We ran DFT (PBEsol) on ordered In$_{0.2}$Ga$_{0.8}$P$_{0.2}$Sb$_{0.8}$ [Cm, monoclinic] and found that its formation energy is -0.12 eV/atom.
When ordered InGa$_{0.5}$Al$_{0.5}$Se$_{1.5}$S$_{1.5}$ [P1, triclinic] is calculated with PBE+D4+SOC, the formation energy is -0.66 eV/atom.